When Pt7Pd [Fm-3m] is calculated with OFR2, the volume is 15 Å³/atom.
We ran r2SCAN+D3(BJ) on C8H5IN4 [No. 2] (at 3 gigapascals) and found that its density is 2.527 g/cm³, its mean distance to the nearest neighbour is 1.237 Å and its mean distance from the I site to its first shell of neighbours is 2.091 Å.